ZrMnRhIr [F-43m]
functional: DFT (r2SCAN)
site-resolved magnetic moment (Mn): 4.11 μB
site-resolved magnetic moment (Rh): 0.54 μB
site-resolved magnetic moment (Ir): 0.39 μB

Co9 Hf1 Sc2 [R-3m, no. 166]
functional: DFT (r2SCAN)
crystallographic density D_x: 8.41 g cm⁻³

La4 Ru1 Zn2 [C2/m, no. 12]
functional: DFT (r2SCAN)
remark: metallic, and in good metals electrons carry most of the heat
B/G: 3.78
longitudinal wave velocity: 2.86 km s⁻¹
S-wave velocity V_S: 1.27 km s⁻¹
average sound velocity: 1.43 km s⁻¹
T_D: 140 K
κ_L,min: 0.33 W m⁻¹ K⁻¹

Ge3 La2 Pt1 [Fmmm, no. 69]
functional: DFT (r2SCAN)
La 5d partial density of states at the Fermi level per eV per La atom: 0.93
La 4f partial density of states at the Fermi level per eV per La atom: 0.086
Pt 5d partial density of states at the Fermi level per eV per Pt atom: 0.27
Ge 4s partial density of states at the Fermi level per eV per Ge atom: 0.016
Ge 4p partial density of states at the Fermi level per eV per Ge atom: 0.20

Se8 Ti5 Tl1 [C2/m, no. 12]
functional: DFT (r2SCAN)
intraband plasma frequency: 1.33 eV
r.m.s. Fermi speed: 2.19 ×10⁵ m/s
ρ_0 × λ: 66.7 ×10⁻¹⁶ Ω m²
min. plasma freq.: 0.60 eV
largest principal plasma frequency: 2.07 eV
ρλ product along the best axis: 30.5 ×10⁻¹⁶ Ω m²

Ga3 Mn1 Y3 [C2/m, no. 12]
functional: DFT (r2SCAN)
site-resolved magnetic moment (Mn): 3.76 μB

alpha-chromium(IV) fluoride
functional: r2SCAN+U+rVV10
net magnetization: 0.00 μB per atom

Ni5Pt [P4/mmm]
functional: DFT (r2SCAN)
ratio of absorption cross-section to particle volume for a small sphere suspended in water at wavelengths of 400 to 700 nm: 13 μm²/μm³
ratio of absorption cross-section to particle volume for a small sphere suspended in water at wavelengths of 700 to 1350 nm: 3.0 μm²/μm³